* (112̄0) GaVC₂ surface (P3m1), film thickness 8.4 Å: revPBE calculated band gap 0.0 eV